First-principles data

Formula, System, Functional, Remark, Result
"La5Si3 contact to Si(001), with Pt segregation", -, r2SCAN with HSE06 band edges, this method failed its lab check, electron injection barrier 0.41 eV; hole injection barrier 0.71 eV
Ge2As2Te5(0001)/WS2(0001) interface, -, r2SCAN+rVV10 with HSE06 band edges, -, valence band discontinuity ΔEv (positive if higher in Ge2As2Te5) 0.48 eV; conduction band discontinuity ΔEc (positive if higher in Ge2As2Te5) -0.57 eV
H_i at the NiSi2(001)/Si(001) interface, 1.69×10¹⁴ atoms/cm², r2SCAN, another sort of site lies lower; an idealized interface; this method failed its lab check, "barrier height for electrons (ΦB,n) 0.12 eV; p-type Schottky barrier height 0.66 eV"
"interface of GaN with InxGa1−xN (x = 0.375), (0001) orientation, at the in-plane lattice constant of ZnO", -, HSE06 + SOC, this method failed a lab check: barrier for holes, valence band discontinuity ΔEv (positive if higher in GaN) -0.298 eV
CuGaTe2(110)/CaSe(100), -, r2SCAN+rVV10, -, interfacial work of separation 0.40 J m-2; shortest film–substrate distance 2.54 Å; interfacial dipole energy 1.39 eV
Pnma CaTiO3(001) on Fd-3m Si(110), -, r2SCAN+rVV10 with HSE06 band edges, -, valence band discontinuity ΔEv (positive if higher in CaTiO3) -3.55 eV; conduction band discontinuity ΔEc (positive if higher in CaTiO3) -0.74 eV
"interface of PbHfO3 with BaxPb1−xSnO3 (x = 0.5), (001) orientation, at the in-plane lattice constant of SrZr0.5Sn0.5O3", -, a dielectric-dependent hybrid + SOC, -, valence band discontinuity ΔEv (positive if higher in PbHfO3) 0.803 eV; calculated energy gap of PbHfO3 3.563 eV; calculated energy gap of Ba0.5Pb0.5SnO3 3.053 eV
GaSb(110)/RbLaSe2(10-14) interface, -, r2SCAN+rVV10 with HSE06 band edges, -, valence band discontinuity ΔEv (positive if higher in GaSb) 1.41 eV; conduction band discontinuity ΔEc (positive if higher in GaSb) -0.85 eV
Ru on AlGaAs2(001), -, r2SCAN, -, specific interfacial energy 1.37 J m-2
Nb0.6Hf0.4O1.97N0.22 on GaN, -, r2SCAN with hybrid band edges, a learned potential made the glass; this method failed a lab check: barrier for electrons, CBO (Nb0.6Hf0.4O1.97N0.22 minus GaN) 0.598 eV
Y3GaO6(110) contacted by LiZn(110), -, r2SCAN+rVV10 with HSE06 band edges, this method failed a lab check: a barrier's change between two metals on one substrate, electron injection barrier 1.11 eV; hole injection barrier 4.32 eV
P213 RuGe(100) on Pca21 HfO2(100), -, r2SCAN+rVV10 with HSE06 band edges, -, valence band discontinuity ΔEv (positive if higher in RuGe) 3.58 eV; conduction band discontinuity ΔEc (positive if higher in RuGe) -1.91 eV
PbI2/HfNBr van der Waals heterostructure, -, r2SCAN+rVV10 with HSE06 band edges, this method failed a lab check: barrier for holes, valence band discontinuity ΔEv (positive if higher in HfNBr) -0.205 eV
BP(110) contacted by body-centered cubic W(110), -, r2SCAN+rVV10 with HSE06 band edges, this method failed a lab check: a barrier's change between two metals on one substrate, electron injection barrier 0.85 eV; hole injection barrier 1.10 eV
ScNiSi contact to Si(001), -, r2SCAN, -, specific interfacial energy 0.90 J m-2
HfGe2(001)/AgScSe2(10-14), -, r2SCAN+rVV10, -, shortest film–substrate distance 2.41 Å; interfacial dipole energy -0.18 eV
SiC(110) [F-43m]/Ca2Ga2O5(010), -, r2SCAN+rVV10, -, interfacial work of separation 3.36 J m-2; shortest film–substrate distance 1.64 Å; interfacial dipole energy 0.92 eV
"MgSiAs2(110)/ZnGeAs2(110) interface, coincidence cell 2", -, r2SCAN+rVV10 with HSE06 band edges, this method missed its lab check, valence band discontinuity ΔEv (positive if higher in MgSiAs2) -0.67 eV; conduction band discontinuity ΔEc (positive if higher in MgSiAs2) 0.07 eV
cubic GeTe(100) contacted by NiAl(110), -, r2SCAN+rVV10 with HSE06 band edges, this method failed a lab check: a barrier's change between two metals on one substrate, electron injection barrier 0.51 eV; hole injection barrier -0.23 eV
largely disordered AlCu on amorphous Al2O3 with 2 O/nm² between them, -, r2SCAN with HSE06 band edges, a learned potential made the glass; doubtful, hole injection barrier 4.645 eV
P63/mmc Na3P(0001) on F-43m InP(111)B, -, r2SCAN+rVV10 with HSE06 band edges, -, valence band discontinuity ΔEv (positive if higher in Na3P) 0.58 eV; conduction band discontinuity ΔEc (positive if higher in Na3P) 0.35 eV
monolayer antimonene on Ru(11-20), -, r2SCAN+rVV10, the sheet didn't stay whole, unrelaxed work of separation W_sep 4.491 J m-2; interface distance d 1.66 Å; contact work function 4.471 eV; shift of the vacuum level caused by the 2D overlayer -0.232 eV
ScSb(100)/WN(10-10), -, r2SCAN+rVV10, -, interfacial work of separation 1.06 J m-2; shortest film–substrate distance 2.31 Å; work function of ScSb minus that of WN -0.74 eV
Au(111)/X2 oxyorthosilicate-structured Y2SiO5(001) interface, -, r2SCAN+rVV10, -, interface spacing 2.41 Å